DFT results

Task: estimate the PBE result for In4AlGaN6 [Cm].
Answer: V/N 14.3 Å3/atom

Task: estimate the PBEsol result for AlNi4Si [P-6m2, no. 187].
Answer: heat of formation -0.55 eV atom⁻¹

Task: estimate the GW (G0W0 from PBE) result for HfSSe [C2/m, no. 12] (at 1.5 GPa) (remark: doubtful: the step to a band edge, which was taken from another method's bands, may not hold here).
Answer: theoretical band gap 0.80 eV

Task: estimate the PET-OMat-S (machine-learned potential) result for Ga2Co3Fe3C [P4mm, no. 99] (-1% biaxial strain in the (001) plane).
Answer: V/N 11.1 Å3/atom

Task: estimate the rVV10 result for ordered W0.25Mo0.75Se0.5Te1.5 [P3m1, no. 156].
Answer: me* 0.87 m_e

Q: What does r2SCAN give for PtSnS4 [P2/m, no. 10]?
A: The me* is 0.46 m_e.

Task: estimate the LDA result for Fe2CoNi [P4/mmm] (-1% biaxial strain in the (001) plane).
Answer: density of states N(E) averaged over approximately EF ± 0.2 eV 1.379 states/eV per atom, spin polarisation in the vicinity of the Fermi level -76.73 % and largest local spin magnetic moment μ_spin 2.650 μB

Task: estimate the LDA result for MnPbI4 [R-3m, no. 166] (+1% biaxial strain in the (0001) plane, other dimensions held).
Answer: net magnetic moment μ 0.83 μB per atom